- C on Si's site near the interface of SiO2 on the polar faces of 4H-SiC, 5.2 Å into the amorphous SiO2 from interface 2, the C face, (000-1), of 4H-SiC against SiO2, at a site bonded to 4 O: TASK (remark: one site in one model; a metastable level in HSE06; not converged with the cell's size; the same calculation in HSE06 missed its lab check) transition level above valence band of 4H-SiC (-1/-2) 2.11 eV
- Si vacancy near the interface of Al<sub>2</sub>O<sub>3</sub> on the (0001) face of 4H-SiC, 1.4 Å into the 4H-SiC from interface 2, the C face, (000-1), of 4H-SiC against Al2O3, at a site bonded to 4 C: DFT (r2SCAN) (remark: one site in one model; a metastable level in HSE06; the defect moves or rebonds away from this site; the same calculation in HSE06 missed its lab check) transition level above valence band of 4H-SiC (+1/0) 2.23 eV